DFT results

- MnP-type platinum monogermanide (Pnma): PBEsol+SOC free-carrier plasma frequency 4.1 eV, RMS Fermi speed 0.63 ×10⁶ m/s, Allen–Dynes logarithmically averaged phonon energy 11 meV, root-mean-square phonon energy ħω_2 weighted by electron–phonon coupling 13 meV, λ⟨ω²⟩ 62 meV², phonon energy at 50% of the integrated e-ph coupling strength λ 10 meV
- tetragonal HfGeTe (P4/nmm): DFT (r2SCAN) free-carrier plasma frequency 3.7 eV, RMS Fermi speed 0.79 ×10⁶ m/s, Allen–Dynes logarithmically averaged phonon energy 17 meV, root-mean-square phonon energy ħω_2 weighted by electron–phonon coupling 20 meV, λ⟨ω²⟩ 72 meV², phonon energy at 50% of the integrated e-ph coupling strength λ 18 meV
- rhombohedral ZrTaC2 (R-3m): PBEsol+SOC free-carrier plasma frequency 6.0 eV, RMS Fermi speed 0.76 ×10⁶ m/s, total density of states at E_F (spin up + spin down) 0.29 per eV per atom, electron-phonon interaction constant λ_el-ph 0.52, electron-phonon coupling parameter for transport 0.61, phonon energy at 50% of the integrated transport EPC strength λ_tr 27 meV
- ErGa6 (P4/nbm): DFT (r2SCAN) a-axis plasma energy 5.3 eV, plasma frequency ω_p along c 3.4 eV
- In5Bi3 (I4/mcm): PBEsol+SOC a-axis plasma energy 3.1 eV, plasma frequency ω_p along c 2.4 eV
- hexagonal ThHg2 (P63/mmc): PBEsol+SOC free-carrier plasma frequency 2.0 eV, RMS Fermi speed 0.31 ×10⁶ m/s, Allen–Dynes logarithmically averaged phonon energy 7.7 meV, root-mean-square phonon energy ħω_2 weighted by electron–phonon coupling 9.1 meV, λ⟨ω²⟩ 23 meV², phonon energy at 50% of the integrated e-ph coupling strength λ 8.0 meV
- 2H-elemental silver: DFT (r2SCAN) free-carrier plasma frequency 9.3 eV, RMS Fermi speed 1.46 ×10⁶ m/s, Allen–Dynes logarithmically averaged phonon energy 12 meV, root-mean-square phonon energy ħω_2 weighted by electron–phonon coupling 13 meV, λ⟨ω²⟩ 27 meV², phonon energy at 50% of the integrated e-ph coupling strength λ 13 meV [expt.: Ag (Fm-3m): plasma energy = 8.88 eV (Drude fit to reflectance)]
- V3Rh (Pm-3n): DFT (r2SCAN) free-carrier plasma frequency 3.8 eV, RMS Fermi speed 0.39 ×10⁶ m/s, total density of states at E_F (spin up + spin down) 0.48 per eV per atom, electron-phonon interaction constant λ_el-ph 0.28, electron-phonon coupling parameter for transport 0.30, phonon energy at 50% of the integrated transport EPC strength λ_tr 26 meV
- delta-U2Ti: PBEsol+SOC free-carrier plasma frequency 3.3 eV, RMS Fermi speed 0.22 ×10⁶ m/s, total density of states at E_F (spin up + spin down) 1.58 per eV per atom, electron-phonon interaction constant λ_el-ph 0.58, electron-phonon coupling parameter for transport 0.69, phonon energy at 50% of the integrated transport EPC strength λ_tr 8.7 meV
- pyrite-type palladium diantimonide: DFT (r2SCAN) free-carrier plasma frequency 2.9 eV, RMS Fermi speed 0.51 ×10⁶ m/s, Allen–Dynes logarithmically averaged phonon energy 11 meV, root-mean-square phonon energy ħω_2 weighted by electron–phonon coupling 14 meV, λ⟨ω²⟩ 61 meV², phonon energy at 50% of the integrated e-ph coupling strength λ 13 meV
- orthorhombic ScGe3 (Cmcm): DFT (r2SCAN) free-carrier plasma frequency 5.4 eV, RMS Fermi speed 0.81 ×10⁶ m/s, Allen–Dynes logarithmically averaged phonon energy 17 meV, root-mean-square phonon energy ħω_2 weighted by electron–phonon coupling 19 meV, λ⟨ω²⟩ 180 meV², phonon energy at 50% of the integrated e-ph coupling strength λ 16 meV
- tetragonal ScPd5As (P4/mmm): DFT (r2SCAN) free-carrier plasma frequency 3.1 eV, RMS Fermi speed 0.51 ×10⁶ m/s, total density of states at E_F (spin up + spin down) 0.23 per eV per atom, electron-phonon interaction constant λ_el-ph 0.17, electron-phonon coupling parameter for transport 0.15, phonon energy at 50% of the integrated transport EPC strength λ_tr 15 meV
- hexagonal BaZnSn (P63/mmc): DFT (r2SCAN) a-axis plasma energy 1.8 eV, plasma frequency ω_p along c 0.90 eV
- eta-TiNi3: DFT (r2SCAN) free-carrier plasma frequency 2.0 eV, RMS Fermi speed 0.31 ×10⁶ m/s, total density of states at E_F (spin up + spin down) 0.18 per eV per atom, electron-phonon interaction constant λ_el-ph 0.08, electron-phonon coupling parameter for transport 0.09, phonon energy at 50% of the integrated transport EPC strength λ_tr 26 meV
- face-centered cubic platinum: PBEsol+SOC free-carrier plasma frequency 7.6 eV, RMS Fermi speed 0.44 ×10⁶ m/s, total density of states at E_F (spin up + spin down) 1.72 per eV per atom, electron-phonon interaction constant λ_el-ph 0.46, electron-phonon coupling parameter for transport 0.48, phonon energy at 50% of the integrated transport EPC strength λ_tr 13 meV [expt.: plasma energy = 5.1 eV, electron–phonon coupling constant = 0.6 (empirical, from tunnelling, Tc and specific heat)]
- BaAu2 (P6/mmm): PBEsol+SOC a-axis plasma energy 4.6 eV, plasma frequency ω_p along c 3.2 eV